{"compound": "Ba3Ni2F10", "space_group": "Amm2", "method": "DFT-r2SCAN", "max. atomic moment [μ_B]": 1.69, "saturation magnetization [T]": 0.00, "energy change from FM to the most stable non-FM ordering [meV per magnetic atom]": -46}
{"compound": "CaBeSiO4", "space_group": "Cc", "method": "DFT-HSE06", "computed smallest direct gap [eV]": 7.09}
{"compound": "AgZnF3", "space_group": "Pm-3m", "method": "DFT-r2SCAN", "heat of formation [eV per atom]": -2.00}
{"compound": "TlF2", "space_group": "C2/c", "method": "r2SCAN+rVV10", "computed smallest direct gap [eV]": 2.07}